DFT results

Cu6InGe (Pmm2) by r2SCAN → occupation n_3d per Cu atom 9.8, centre of gravity of the occupied Cu 3d states with respect to the Fermi energy -3.29 eV, occupation n_5s per In atom 1.3, centre of gravity of the occupied In 5s states with respect to the Fermi energy -6.64 eV, occupation n_5p per In atom 2.9, centre of gravity of the occupied In 5p states with respect to the Fermi energy -3.75 eV
AgBiCuO4 (Imma) by r²SCAN+U → occupation n_4d per Ag atom 9.8, centre of gravity of the occupied Ag 4d states with respect to the Fermi energy -1.72 eV, occupation n_6s per Bi atom 1.1, centre of gravity of the occupied Bi 6s states with respect to the Fermi energy -9.82 eV, occupation n_6p per Bi atom 1.1, centre of gravity of the occupied Bi 6p states with respect to the Fermi energy -5.00 eV
NaSi3BO8 (P-1) by r2SCAN → occupation n_3p per Si atom 0.9, centre of gravity of the occupied Si 3p states with respect to the top of the valence band -5.04 eV, occupation n_2p per B atom 1.0, centre of gravity of the occupied B 2p states with respect to the top of the valence band -5.51 eV, occupation n_2p per O atom 5.1, centre of gravity of the occupied O 2p states with respect to the top of the valence band -3.11 eV
Bi2NiAlO6 (R3) by r²SCAN+U → occupation n_6s per Bi atom 1.7, centre of gravity of the occupied Bi 6s states with respect to the top of the valence band -8.50 eV, occupation n_6p per Bi atom 1.3, centre of gravity of the occupied Bi 6p states with respect to the top of the valence band -4.07 eV, occupation n_3p per Al atom 0.6, centre of gravity of the occupied Al 3p states with respect to the top of the valence band -4.45 eV
CuHgSCl (Pbam) by r²SCAN+rVV10 → occupation n_3d per Cu atom 9.8, centre of gravity of the occupied Cu 3d states with respect to the top of the valence band -1.66 eV, occupation n_5d per Hg atom 9.9, centre of gravity of the occupied Hg 5d states with respect to the top of the valence band -7.43 eV, occupation n_3p per S atom 4.8, centre of gravity of the occupied S 3p states with respect to the top of the valence band -4.47 eV
SmCoGa5 (P4/mmm) by r2SCAN → occupation n_4p per Ga atom 2.0, centre of gravity of the occupied Ga 4p states with respect to the Fermi energy -3.51 eV
La2RhCu (P21/m) by r2SCAN → occupation n_5d per La atom 2.2, centre of gravity of the occupied La 5d states with respect to the Fermi energy -2.05 eV, occupation n_4f per La atom 0.2, centre of gravity of the occupied La 4f states with respect to the Fermi energy -1.91 eV, occupation n_4d per Rh atom 8.4, centre of gravity of the occupied Rh 4d states with respect to the Fermi energy -2.37 eV
Cr2Rh9Zn (P4/mmm) by r2SCAN → occupation n_3d per Cr atom 4.9, centre of gravity of the occupied Cr 3d states with respect to the Fermi energy -2.38 eV, occupation n_4d per Rh atom 8.2, centre of gravity of the occupied Rh 4d states with respect to the Fermi energy -2.92 eV, occupation n_3d per Zn atom 10, centre of gravity of the occupied Zn 3d states with respect to the Fermi energy -7.10 eV